Simulation summary

When one impact of a neutral 25 eV Ne atom on Cl-terminated Si₀.₅Ge₀.₅(100)-(2×1) (one Cl per dimer atom) (normal incidence, aimed 0.1 Å from the highest Si atom, on a line passing 0.64 Å from an Cl 1.9 Å above the top and 0.10 Å from an Si at the top, slab at 0 K, depths below the host's highest atom, negative above it) is calculated with r2SCAN molecular dynamics (remark: one trajectory, not a mean), the kinetic energy of the impinging particle at a simulation time of 0.8 fs is 24.99 eV, the kinetic energy of the impinging particle at a simulation time of 5 fs is 24.84 eV, the kinetic energy of the impinging particle at a simulation time of 9.3 fs is 23.14 eV, the kinetic energy of the impinging particle at a simulation time of 14 fs is 13.17 eV, the kinetic energy of the impinging particle at a simulation time of 16.5 fs is 7.41 eV and the kinetic energy of the impinging particle at a simulation time of 22.2 fs is 7.92 eV. We ran r2SCAN molecular dynamics on one impact of a neutral 25 eV Ar atom on hydroxylated monoclinic HfO2(-111), with 2.3 terminal OH and 2.3 bridging OH per nm², after 3.1 exchanges per nm² of OH for Cl (incident along the normal, aimed at a point 0.1 Å from the highest Hf atom, on a line that passes 1.87 Å from O at the top and 0.10 Å from Hf 1.0 Å below the top, slab at 0 K, depths below the host's highest atom, negative above it) (remark: the total energy wasn't well conserved; one trajectory, not a mean) and found that its kinetic energy of the impinging particle at a simulation time of 36.8 fs is 3.77 eV, its kinetic energy of the impinging particle at a simulation time of 47 fs is 10.58 eV, its kinetic energy of the impinging particle at a simulation time of 56 fs is 10.98 eV, its kinetic energy of the impinging particle at a simulation time of 65 fs is 11.06 eV and its kinetic energy of the impinging particle at a simulation time of 74 fs is 11.05 eV. When one impact of a neutral 25 eV Cl atom on Br-terminated Si(100)-(2×1) (one Br per dimer atom) (normal incidence, aimed 0.1 Å from the highest Si atom, on a line passing 0.77 Å from an Br 2.1 Å above the top and 0.10 Å from an Si at the top, slab at 0 K, depths below the host's highest atom, negative above it) is calculated with r2SCAN molecular dynamics (remark: one trajectory, not a mean), the kinetic energy of the impinging particle at a simulation time of 0.8 fs is 25.29 eV, the kinetic energy of the impinging particle at a simulation time of 6.1 fs is 25.35 eV, the kinetic energy of the impinging particle at a simulation time of 11.5 fs is 25.34 eV, the kinetic energy of the impinging particle at a simulation time of 16.9 fs is 23.88 eV, the kinetic energy of the impinging particle at a simulation time of 22.9 fs is 12.97 eV and the kinetic energy of the impinging particle at a simulation time of 25.2 fs is 8.28 eV. When one impact of a neutral 25 eV Ar atom on rearranged form of bare β-Si3N4(0001) (incident along the normal, aimed at a point 0.1 Å from the highest atom, which is N, on a line that passes 0.10 Å from N at the top and 1.47 Å from Si 0.6 Å below the top, slab at 0 K, depths below the host's highest atom, negative above it) is calculated with r2SCAN molecular dynamics (remark: one trajectory, not a mean), the kinetic energy of the impinging particle at a simulation time of 57.2 fs is 0.82 eV, the kinetic energy of the impinging particle at a simulation time of 97.9 fs is 0.30 eV, the kinetic energy of the impinging particle at a simulation time of 165 fs is 1.14 eV, the kinetic energy of the impinging particle at a simulation time of 215.3 fs is 1.31 eV, the kinetic energy of the impinging particle at a simulation time of 265.8 fs is 1.31 eV and the kinetic energy of the impinging particle at a simulation time of 317.6 fs is 1.34 eV. When one impact of a neutral 5 eV H atom on GaN (0001) bearing three Cl atoms for each four Ga atoms of the top layer (normal impact, aimed 0.1 Å from the top Ga atom, perpendicular distances of the path 1.78 Å to Cl 1.8 Å above the top and 1.85 Å to Cl 1.8 Å above the top, slab temperature 0 K, depth zero at the host's highest atom, positive into the slab, negative above) is calculated with r2SCAN molecular dynamics (remark: one trajectory, not a mean), the kinetic energy of the impinging particle at a simulation time of 11.8 fs is 0.47 eV, the kinetic energy of the impinging particle at a simulation time of 14.4 fs is 4.68 eV, the kinetic energy of the impinging particle at a simulation time of 18.7 fs is 4.47 eV, the kinetic energy of the impinging particle at a simulation time of 20.9 fs is 4.55 eV, the kinetic energy of the impinging particle at a simulation time of 23 fs is 4.60 eV and the kinetic energy of the impinging particle at a simulation time of 27.2 fs is 4.61 eV. When one impact of a neutral 15 eV He atom on bare W(100) surface (normally incident, aimed 1.86 Å from one top-layer W atom and 1.91 Å from another, substrate temperature 0 K, depths relative to the highest substrate atom, negative above it) is calculated with r2SCAN molecular dynamics (remark: one trajectory, not a mean), the kinetic energy of the impinging particle at a simulation time of 253.9 fs is 0.14 eV. When one impact of a neutral 50 eV Ar atom on α-cristobalite SiO₂(101) with 4.9 single silanols per nm² (target at 0 K, bombarded at normal incidence, line of incidence 0.60 Å from H (0.1 Å above the surface) and 1.31 Å from O (0.3 Å deep), depth zero at the highest host atom, negative on the vacuum side) is calculated with r2SCAN molecular dynamics (remark: the total energy wasn't well conserved; one trajectory, not a mean), the kinetic energy of the impinging particle at a simulation time of 28.9 fs is 27.85 eV, the kinetic energy of the impinging particle at a simulation time of 34.8 fs is 24.53 eV, the kinetic energy of the impinging particle at a simulation time of 53.6 fs is 19.29 eV, the kinetic energy of the impinging particle at a simulation time of 74.9 fs is 5.38 eV, the kinetic energy of the impinging particle at a simulation time of 167.1 fs is 1.31 eV and the kinetic energy of the impinging particle at a simulation time of 272 fs is 0.09 eV. We ran r2SCAN molecular dynamics on one impact of a neutral 25 eV Xe atom on bare Cu(111) (incident along the normal, aimed at a point 0.1 Å from the highest Cu atom, on a line that passes 0.10 Å from Cu at the top and 1.36 Å from Cu 2.1 Å below the top, slab at 0 K, depths below the host's highest atom, negative above it) (remark: one trajectory, not a mean) and found that its kinetic energy of the impinging particle at a simulation time of 1.3 fs is 25.04 eV, its kinetic energy of the impinging particle at a simulation time of 11.6 fs is 25.04 eV, its kinetic energy of the impinging particle at a simulation time of 22.3 fs is 25.01 eV, its kinetic energy of the impinging particle at a simulation time of 33 fs is 24.40 eV, its kinetic energy of the impinging particle at a simulation time of 44.2 fs is 18.84 eV and its kinetic energy of the impinging particle at a simulation time of 49.4 fs is 11.74 eV.